Simulation summary

At the transition-state theory on r²SCAN+rVV10 (no better than guessing on published processes) level, the initial uptake of tricarbonyl(trimethylenemethane)ruthenium after the inhibitor butylphosphonic acid (100 Pa; a layer with a one-molecule gap in each cell wherever it stays) on a-WO3 (4.1 OH/nm², model of W native oxide) vs. a-SiO2 (4.1 OH/nm²) (precursor at 10 Pa) (remark: this method missed its lab check on sticking probabilities; first steps on ideal surfaces, not a film's selectivity; one patch of a glass that a learned potential made; the limits are for a further step that takes 1 s or no time; the reference surface relaxed to a lower form; the slab has a lower form; this approach missed its lab check on selectivity; uptake on SiO2 may be too high; uptake on oxidised W is rough) shows a lower limit of log10(uptake rate on oxidized W / uptake rate on SiO2) at 250 °C of 10.6, a lower limit of log10(uptake rate on oxidized W / uptake rate on SiO2) at 350 °C of 6.9, an upper estimate of the log10 relative uptake rate, surface-oxidized W versus SiO2, at 250 °C of 12.8 and an upper estimate of the log10 relative uptake rate, surface-oxidized W versus SiO2, at 350 °C of 10.9.